When a Lu dopant on an In site in B2 InPd (1-in-16 replacement) is calculated with DFT-r2SCAN, the substitutional energy is -1.26 eV.

When a K dopant on a Sr site in strontium palladium germanide Sr2Pd6Ge3 (space group P31m, No. 157) (1-in-6 replacement) is calculated with OFR2 (remark: doubtful: it includes the strain energy of another functional's geometry), the substitutional energy is 2.06 eV.

When an As dopant on a Ge site (4-fold site) in titanium platinum nickel germanide Ti4Pt3NiGe4 (space group P-4m2, No. 115) (1-in-16 replacement) is calculated with PET-OMat-S+D3(BJ) (machine-learned potential), the substitutional energy is 0.16 eV.

When Bi substituting for S (site 3 of 3) in Cu2ZnSnS4 (space group Pmn21) (1 in 16) is calculated with DFT-HSE06, the substitutional energy is 2.57 eV.

When a Tl dopant on a Si site in a sheet of ScSe3Si (1-in-8 replacement) is calculated with DFT (LDA) (remark: doubtful: it includes the strain energy of another functional's geometry), the substitutional energy is 2.13 eV.

We ran MS-PBEl on Pb substituting for Ge (8-fold site) in Ca5Ge3 (space group I4/mcm) (1 in 12) (remark: doubtful: it includes the strain energy of another functional's geometry) and found that its substitutional energy is -0.23 eV.

When an As dopant on a Pd site in pyrite-type N2Pd (1-in-16 replacement) is calculated with r2SCAN+D3(BJ) (remark: doubtful), the substitutional energy is 2.02 eV.

When a Pb dopant on a Cu site in copper chromium gallium oxide Cu2CrGaO4 (space group C2/m, No. 12) (1-in-8 replacement) is calculated with DFT-HSE06 (remark: doubtful: it includes the strain energy of another functional's geometry), the substitutional energy is 1.98 eV.

We ran DFT-r2SCAN on a Zn dopant on an Al site (site 3 of 5) in Mo-Pt-Al compound Mo2PtAl9 (space group R3, No. 146) (1-in-36 replacement) and found that its substitutional energy is 0.56 eV.

We ran r2SCAN+rVV10 on Ag substituting for Pb in galena (PbS) (space group Fm-3m) (1 in 16) (remark: doubtful) and found that its substitutional energy is 1.43 eV.

When a B dopant on a N site (site 1 of 2) in yttrium hafnium nitride YHf2N3 (space group C2/m, No. 12) (1-in-15 replacement) is calculated with DFT-PBEsol (remark: doubtful), the substitutional energy is 2.85 eV.

When a Pb dopant on a Ti site (site 2 of 2) in D024 Pd3Ti (space group P6_3/mmc, No. 194) (1-in-12 replacement) is calculated with DFT-HSE06, the substitutional energy is 1.26 eV.

We ran DFT-HSE06 on an Al dopant on a Ga site (next to 4 Sb) in As2Ga7P2Sb3 (space group P1, No. 1) (1-in-14 replacement) and found that its substitutional energy is -0.03 eV.

When a Br dopant on a Te site in AsSc2Te (space group R-3m, No. 166) (1-in-7 replacement) is calculated with PET-OMat-S (machine-learned potential), the substitutional energy is 0.09 eV.

We ran r2SCAN+rVV10 on a Ru dopant on a Sc site in thortveitite-type O7Sc2Si2 (1-in-8 replacement) and found that its substitutional energy is 8.82 eV.

We ran DFT-r2SCAN on Sc substituting for Nb in Heusler NbCo2Al (space group Fm-3m) (1 in 8) and found that its substitutional energy is -0.04 eV.

We ran r2SCAN+rVV10 on Ti substituting for Mo in VMo2CrN4 (space group P-6m2) (1 in 8) and found that its substitutional energy is -2.40 eV.

When a Cd dopant on a Zn site in Sc-Hf-Rh-Zn compound ScHf2Rh4Zn (space group R-3m, No. 166) (1-in-4 replacement) is calculated with PET-OMAD-S (machine-learned potential), the substitutional energy is 0.46 eV.

When an I dopant on a Te site (site 2 of 3) in Sb4Te3 (space group C2/m, No. 12) (1-in-18 replacement) is calculated with TM (remark: doubtful: it includes the strain energy of another functional's geometry), the substitutional energy is 0.04 eV.

We ran DFT (LDA) on an In dopant on a Zn site in Zn-Al compound ZnAl3 (space group C2/m, No. 12) (1-in-9 replacement) (remark: doubtful: it includes the strain energy of another functional's geometry) and found that its substitutional energy is 0.48 eV.

When a C dopant on a B site (site 3 of 4) in iron cobalt nickel boride FeCo2NiB4 (space group Pm, No. 6) (1-in-16 replacement) is calculated with DFT-r2SCAN, the substitutional energy is 2.21 eV.

When a Te dopant on an As site (next to 3 Ga and 1 In) in As2Ga2InP (space group Cm, No. 8) (1-in-12 replacement) is calculated with DFT-HSE06 (remark: doubtful), the substitutional energy is 1.22 eV.

We ran DFT-HSE06 on a Ta dopant on a Nb site in Y-Nb-Al compound YNb2Al4 (space group I4/mmm, No. 139) (1-in-8 replacement) and found that its substitutional energy is 0.17 eV.

We ran DFT (LDA) on Si substituting for Al in In2GaAlAs4 (space group R3m) (1 in 4) (remark: doubtful: it includes the strain energy of another functional's geometry) and found that its substitutional energy is 1.49 eV.

When a Bi dopant on a S site (next to 1 Cd and 3 Mg) in Cd4Mg3S4Se3 (space group P1, No. 1) (1-in-8 replacement) is calculated with WC (remark: doubtful: it includes the strain energy of another functional's geometry), the substitutional energy is 4.00 eV.

When Bi substituting for Mg in antifluorite Mg2Ge (space group Fm-3m) (1 in 32) is calculated with optB88-vdW (remark: doubtful: it includes the strain energy of another functional's geometry), the substitutional energy is 1.96 eV.

We ran optB88-vdW on a Zn dopant on a Li site in lithium copper aluminum selenide LiCuAl2Se4 (space group I-4, No. 82) (1-in-8 replacement) (remark: doubtful: it includes the strain energy of another functional's geometry) and found that its substitutional energy is 3.23 eV.

When a Cd dopant on a Si site in platinum silicide Pt2Si (space group I4/mmm, No. 139) (1-in-8 replacement) is calculated with MACE-MPA-0 (machine-learned potential) (remark: doubtful: the cell's symmetry or starting geometry may have kept it from a lower structure), the substitutional energy is 2.53 eV.

We ran DFT-PBEsol on a Cl dopant on a Se site in S4Se3Zn7 (space group R3, No. 146) (1-in-6 replacement) and found that its substitutional energy is 1.36 eV.

We ran DFT-PBEsol on a Pt dopant on a Pd site (4-fold site) in cobalt palladium copper selenide Co3Pd2CuSe8 (space group R3m, No. 160) (1-in-4 replacement) and found that its substitutional energy is 0.30 eV.

When a Cl dopant on a S site (3-fold site) in cesium lead zinc sulfide Cs2PbZn2S4 (space group C2/m, No. 12) (1-in-12 replacement) is calculated with r2SCAN+rVV10 (remark: doubtful: it includes the strain energy of another functional's geometry), the substitutional energy is 0.81 eV.

When an Ir dopant on a Pt site (next to 8 Cu and 4 Mo) in Mo-Pt-Cu compound Mo3Pt2Cu3 (space group P-4m2, No. 115) (1-in-8 replacement) is calculated with DFT-PBEsol, the substitutional energy is 0.45 eV.